{"formula": "monoclinic DyBr2Cl", "sg": "C2/m", "xc": "optB86b-vdW", "remark": "4f levels left out", "calculated smallest direct bandgap minus fundamental bandgap of an isolated layer [eV]": 0.08, "monolayer ionization potential [eV]": 7.65, "vacuum-level shift from one side of a freestanding layer to the other [eV]": 0.00, "calculated band gap increase from bulk to freestanding monolayer [eV]": 0.42, "E_exf [meV Å⁻²]": 13.5}
{"formula": "Hg2ZnSe3", "sg": "Cc", "case": "interstitial H", "xc": "a hydrogen-like model (on r²SCAN+rVV10's band mass)", "remark": "a hydrogen-like estimate", "deepest defect level measured from the nearest band edge [eV]": 0.00, "donor ionisation energy (EC − ED) [eV]": 0.00}